Simulation summary

1. fluorinated β-Ga2O3 (010) surface with an F coverage of 11.6 nm⁻², ligand transfer F* + AlCl2(CH3) → Cl* + AlFCl(CH3), which hands Cl to a top Ga atom (originally bonded to 3 F and 2 O), 1.37 nm² supercell: r2SCAN+rVV10 (remark: not checked against measurements; the surface is metastable, as it has a lower form) E_ads of the reactant prior to reaction (more negative = stronger binding) -2.62 eV, reaction energy from the separated reactants to the separated products -0.63 eV, reaction energy from the separated reactants to the adsorbed products, before desorption -2.68 eV, energy to desorb the gaseous product 2.05 eV
2. NiAs-type CuSn: RPBE + Boltzmann transport with electron-phonon scattering (remark: the same calculation in r2SCAN missed its lab check on Hall coefficients for a constant mean free path) normal Hall coefficient at 295 K (low field along a, negative for n-type conduction) -0.611 ×10⁻¹⁰ m³/C, ordinary part of the weak-field Hall coefficient at 295 K for H//c (RH < 0 if electron-like) -1.03 ×10⁻¹⁰ m³/C, 295 K ordinary Hall coeff. (low field, avg. over directions, − for electrons, + for holes) -0.750 ×10⁻¹⁰ m³/C, phonon-limited Hall mobility at 295 K from direction-averaged transport coefficients 11 cm² V⁻¹ s⁻¹
3. ScRhSi (space group Pnma), r2SCAN structure, axes b < a < c: HSE06 + Boltzmann transport with a constant mean free path (remark: not checked against measurements) [ρ(B) − ρ(0)]/ρ(0) (orbital, B ⊥ J, mean of three axes, Bλ = 100 T nm) 0.57 %, [ρ(B) − ρ(0)]/ρ(0) (orbital, B ⊥ J, mean of three axes, Bλ = 1000 T nm) 31 %, ordinary (orbital) longitudinal magnetoresistance averaged over three axes at a field–mean-free-path product of 100 T nm 0.18 %, ordinary (orbital) longitudinal magnetoresistance averaged over three axes at a field–mean-free-path product of 1000 T nm 7.0 %
4. PtAl2 (space group No. 225), antisite Pt on the Al sublattice: PBEsol + dilute-defect thermodynamics (remark: not checked against measurements) low-temperature effective formation energy at exact stoichiometry 2.57 eV